finite-field PBEsol gives those unreacted O-H bonds that were held in place (3 per cell) around the step O-H* + HfCl4 → O-HfCl3* + HCl on α-cristobalite SiO2(101) with 4.9 single silanols per nm² (1.6 nm² cell) (remark: not checked against measurements; each bond is taken as a local mode) a summed IR stretch intensity (before the step, E ⊥ surface) of 23 km/mol.